First-principles data

* CSi (space group F-43m, No. 216), substitutional B on the C site at the Si core of the Lomer edge dislocation, Burgers vector 1/2⟨110⟩, line along ⟨110⟩, glide plane (001), core structure: 5/7 ring, one defect per 12.3 Å of line: r2SCAN (remark: the crystal between the cell's cores is strongly sheared) dNN(B), bulk, q = -1 1.91 angstrom, Löwdin atomic charge on B in the bulk (q = -1) -1.14 e